When Cs3MgMn2Cl9 (R3m) is calculated with r2SCAN+U+rVV10, the basal-plane hole effective mass is 4.0 m_e.
We ran r2SCAN on InRuO4 (P21/c) and found that its hole effective mass along the b axis is 2.6 m_e and its c-axis hole effective mass is 2.8 m_e.
When Ba4Bi2O9 (P-1) is calculated with r2SCAN, the effective mass of holes at 14° to the bc-plane normal is 7.6 m_e, the effective mass of holes at an angle of 20° to [011] is 14 m_e and the hole effective mass mh* at 14° from [010] is 16 m_e.
We ran r2SCAN+rVV10 on Ba2Br3Cl (P-4m2) and found that its basal-plane hole effective mass is 0.89 m_e and its c-axis hole effective mass is 10 m_e.
We ran r2SCAN on CsInMo2O8 (P-3m1) and found that its basal-plane hole effective mass is 4.2 m_e and its c-axis hole effective mass is 5.1 m_e.
When zinc gallium selenide (P-42m) is calculated with r2SCAN, the basal-plane hole effective mass is 0.63 m_e and the c-axis hole effective mass is 1.0 m_e.
We ran r2SCAN+U on AcMoO4 (I41/a) and found that its basal-plane hole effective mass is 13 m_e and its c-axis hole effective mass is 6.1 m_e.
When Sr3AtO7 (Cm) is calculated with r2SCAN, the effective mass of holes at 12° to the bc-plane normal is 3.6 m_e, the hole effective mass along the b axis is 4.5 m_e and the m* of holes at 12° from the c-axis is 9.5 m_e.
When BaCu(PO4)F (P212121) is calculated with r2SCAN, the hole effective mass along [100] is 1.0 m_e and the c-axis hole effective mass is 33 m_e.
We ran r2SCAN+U on Li4NiPtO6 (C2) and found that its m* of holes at 2° from the c-axis is 2.9 m_e, its hole effective mass along the b axis is 3.0 m_e and its effective mass of holes at 2° to the bc-plane normal is 4.1 m_e.
When NaPmMgBr6 (P-31c) is calculated with r2SCAN+rVV10, the basal-plane hole effective mass is 9.9 m_e and the c-axis hole effective mass is 0.80 m_e.
We ran r2SCAN+rVV10 on Cs2Ag2UTe4 (C2/m) and found that its hole effective mass along the b axis is 0.35 m_e, its m* of holes at 3° from the a-axis is 2.4 m_e and its effective mass of holes at 3° to the ab-plane normal is 29 m_e.
We ran r2SCAN+rVV10 on RbAg2PSe3S (Cm) and found that its hole effective mass along the b axis is 0.45 m_e, its effective mass of holes at 21° to the ab-plane normal is 0.52 m_e and its hole effective mass along [10−1] is 0.65 m_e.
When MgNiPdF6 (P42nm) is calculated with r2SCAN+U, the basal-plane hole effective mass is 2.1 m_e.
When Fr2KMnF6 (I4/mmm) is calculated with r2SCAN+U, the c-axis hole effective mass is 2.7 m_e.
We ran r2SCAN on ScTaPd2Sn2 (Pmn21) and found that its hole effective mass along [100] is 0.47 m_e, its c-axis hole effective mass is 0.98 m_e and its hole effective mass along the b axis is 5.0 m_e.